DFT results

| Compound | Space group | System | Functional | Remark | Result |
|---|---|---|---|---|---|
| BaCaCuO3(001) surface | C2/m | Ba termination above O | r²SCAN | The ionisation energy lies outside the usual range, so it may be wrong | moment within spheres of topmost atoms (Cu) 0.49 μB |
| m-hafnium oxide | - | pair made of an Y atom occupying a Hf lattice site and an Y atom occupying a Hf lattice site (Y_Hf–Y_Hf) | HSE06 | the host may rearrange around Y_Hf–Y_Hf(+1) | transition level above valence band (+1/0) 0.34 eV; transition level below conduction band (+1/0) 5.35 eV |